Simulation summary

Within hybrid DFT (HSE06), Hg2Cd2S2TeSe in R3m (2 + 2 superlattice) is found to have a calculated VBM–CBM gap of 0.00 eV. Within optB86b-vdW, TlInSn2Bi2 in Pm (2 + 2 superlattice) is found to have a D(E) averaged from about 0.4 eV below to about 0.4 eV above E_F of 0.519 states/eV per atom. A freestanding sheet of Ta2CSeTe was studied in r²SCAN+rVV10, where its D(E) averaged from about 0.2 eV below to about 0.2 eV above E_F equals 0.186 states/eV per atom. Within PBEsol+D3, Cu6InSn in P-6m2, #187 (superlattice, 1/1 stacking) is found to have a D(E) averaged from about 0.4 eV below to about 0.4 eV above E_F of 0.297 states/eV per atom. Within DFT-PBEsol, VZnAlGa in I-4m2, #119 (superlattice, 1/1 stacking) is found to have a volume of 14.0 A^3/atom. ZrPdPtSiGe in C222, #21 (superlattice, 1/1 stacking) was studied in DFT-PBEsol, where its volume equals 16.3 A^3/atom. Within DFT (LDA), TaTiSi in P4/mbm, #127 (superlattice, 1/1 stacking) is found to have a calculated VBM–CBM gap of 0.00 eV. Within DFT (r2SCAN), NbMoIr2Co4 in Pm, #6 (superlattice, 1/1 stacking) is found to have a volume of 12.7 A^3/atom. Within DFT (r2SCAN), V6GaNi in P-4m2, #115 (superlattice, 2/2 stacking) (remark: doubtful: the cells may be in different spin or electronic states, so their differences needn't come from the stated change) is found to have a ΔH_f of -0.20 eV per atom. HfTiGe2O8 in I-4, #82 (superlattice, 1/1 stacking) was studied in WC (remark: doubtful), where its reciprocal of the direction-averaged inverse hole effective mass equals 1.473 m_e. Within DFT-PBEsol, TaNbCr3Co in P2/c, #13 (superlattice, 2/2 stacking) is found to have a volume of 13.1 A^3/atom. CrTi2HfC2N2 in Cm, #8 (superlattice, 2/2 stacking) was studied in DFT-PBEsol, where its mass density equals 7.908 g/cm³, its average nearest-neighbor distance equals 2.066 Å, its a-axis length equals 10.01 Å, its b-axis lattice constant equals 3.068 Å, its lattice constant c equals 5.266 Å and its conventional unit cell angle β equals 100.7 °.